First-principles data

Task: estimate the r2SCAN result for orthorhombic Ta₃NbW₂Ru₂ (Pmm2, no. 25).
Answer: resistivity at 300 K 13.3 μΩ cm

Task: estimate the evGW0@PBEsol result for Rh2O3(II)-type gallium oxide (-1% uniaxial strain along [001]).
Answer: calculated smallest direct gap 4.731 eV
When unstrained Ga2O3 (β, C2/m) is measured, the smallest direct gap is 4.9 eV (ARPES).

Q: What does PBEsol give for trigonal TiTaNb (P3m1, no. 156)?
A: The resistivity times mean free path, ρλ (mean over directions) is 6.851 10⁻¹⁶ Ω m², the resistivity times mean free path, ρλ (in the basal plane) is 7.953 10⁻¹⁶ Ω m², the resistivity times mean free path, ρλ (along c) is 5.365 10⁻¹⁶ Ω m², the Poisson's ratio (Hill average) is 0.365, the longitudinal speed of sound in a polycrystal is 4.743 km/s and the transverse speed of sound in a polycrystal is 2.184 km/s.

Task: estimate the MACE-MPA-0 (machine-learned potential) result for hexagonal CsScO₂ (P6₃/mmc, no. 194) (remark: without LO-TO splitting).
Answer: highest zone-center phonon frequency 526 cm⁻¹

Task: estimate the QSGW result for rhombohedral magnesium cyanamide (R3̄m, no. 166).
Answer: calculated band gap 7.14 eV

Q: What does BLYP give for tetragonal GeMoO₄ (I4₁md, no. 109)?
A: The density of states within about 0.4 eV of the Fermi level is 0.337 states/eV per atom, the spin polarisation near the Fermi level is 3.87 % and the largest spin moment on one atom is 1.293 μB.

Task: estimate the HSE06 result for rhombohedral Y₂In₂GaN₅ (R3̄m, no. 166) (on the lattice of Sc2In2GaN5).
Answer: calculated band gap 2.71 eV

Task: estimate the rVV10 result for orthorhombic W₂S₃Te (Imm2, no. 44).
Answer: shear modulus (Hill average) 33.30 GPa, Young's modulus (Hill average) 81.90 GPa and Poisson's ratio (Hill average) 0.230

Task: estimate the WC result for Mg5SSe4 (Immm) (remark: doubtful: it includes the strain energy of another functional's geometry).
Answer: formation energy -1.32 eV per atom

Q: What does r2SCAN give for tetragonal Ag₂CdZrS₄ (I4̄2m, no. 121)?
A: The mean electron effective mass is 0.89 electron masses.

Task: estimate the HSE06 result for Sn4Te4SeS (P2/m).
Answer: density of states within about 0.4 eV of the Fermi level 0.375 states/eV per atom

Task: estimate the TM result for orthorhombic RhB₂ (Pmmn, no. 59).
Answer: volume 9.1 Å³ per atom

Q: What does LDA give for rhombohedral In₃Al₂P₂Sb₃ (R3m, no. 160)?
A: The volume is 27.9 Å³ per atom.

Q: What does r2SCAN give for cubic PtSi₂ (Fm3̄m, no. 225) (on the lattice of NiSi2)?
A: The density of states within about 0.2 eV of the Fermi level is 0.183 states/eV per atom, the mean Fermi velocity is 6.435 10⁵ m/s, the Drude plasma energy (mean over directions) is 4.594 eV and the resistivity times mean free path, ρλ (mean over directions) is 22.39 10⁻¹⁶ Ω m².

Task: estimate the LDA result for tetragonal ZrCu₆Al (P4/mmm, no. 123).
Answer: calculated band gap 0.00 eV

Task: estimate the r²SCAN0 result for tetragonal SiGe₉ (I4̄m2, no. 119) (+1.6% uniaxial strain along [110], other dimensions held).
Answer: calculated smallest direct gap 1.587 eV, energy relative to the unstrained cell 2.572 meV/atom and uniaxial stress, positive in tension 2.297 GPa